Calculations on L12 FePd3 with B3LYP yield an a-axis lattice constant of 3.934 Å. In the lab, it shows a = 3.851 Å (cP4, L1_2 type).